Calculated properties

low-density amorphous InGaZnO4 (5.53 g/cm³), O atom (bonded to 1 In, 1 Ga and 2 Zn; 2.50 Å from the defect) at interstitial H (charge -1; as H on metal; nearest metals Ga at 1.6 Å, In at 2.5 Å, In at 2.5 Å, Zn at 2.6 Å and Ga at 2.6 Å) | LAK on r2SCAN geometries (remark: such values missed their lab check; a learned potential made the glass; usually not the lowest form at this charge) | ¹⁷O QCC (C_Q): 2.08 MHz